DFT results

We ran HSE06 on a (100) film of IrNiSb2Sr (about 11 Å thick (on the ordered crystal's own axes), with Rh for the outermost Ir) and found that its work function is 4.0 eV. When a (100) film of Co3PtPd2 (about 11 Å thick (on the ordered crystal's own axes), with Ni for the outermost Pd) is calculated with HSE06, the work function is 4.0 eV. We ran BEEF-vdW on the (110) surface of MgZrNi2 in Fm-3m (8.7 Å film) and found that its work function is 4.0 eV. We ran r2SCAN on a (110)-oriented HfRhScZn surface in #99 (9.1 Å film) and found that its work function is 3.9 eV. We ran HSEsol+SOC on a (110) film of BC3Sc3 (about 12 Å thick (on the ordered crystal's own axes), with Zr for the outermost Sc) and found that its work function is 3.5 eV. We ran r2SCAN on a (11-20)-oriented CoCuO3 surface in #148 (9.7 Å film) (remark: doubtful) and found that its work function is 6.2 eV. When a (001) film of Ca4LaSe5 (about 15 Å thick ({100} on the underlying cubic axes), with Zn for the outermost Ca) is calculated with HSE06 (remark: doubtful), the work function is 5.1 eV. When a (11-20) film of BiHfSbZr (about 10 Å thick) is calculated with rMS-RPBEl, the work function is 3.8 eV. We ran HSE06 on a sheet of HfTi2VSe8 (remark: doubtful: this k-mesh is coarse for a metal) and found that its work function is 6.0 eV. We ran rev-vdW-DF2 on a (110)-oriented Al5CoNi2Ru2 surface in #99 (8.3 Å film) and found that its work function is 5.0 eV. We ran r2SCAN on the (111) surface of L12 TiAl3 in Pm-3m (6.8 Å film) and found that its work function is 4.6 eV. When a (010)-oriented NiYb surface in #62 (11.7 Å film) is calculated with PBEsol, the work function is 3.3 eV. We ran HSE06 on a (110)-oriented CrMn4Nb5 surface in #123 (8.6 Å film) (remark: doubtful) and found that its work function is 4.4 eV. When a (100)-oriented PtRuW2 surface in #139 (7.8 Å film) is calculated with BEEF-vdW, the work function is 4.9 eV. When the (100) surface of ZrCuGa in Pnma (6.5 Å film) is calculated with PBEsol, the work function is 4.6 eV. When a (001)-oriented Al12Si surface in #204 (11.4 Å film) is calculated with LDA, the work function is 4.1 eV.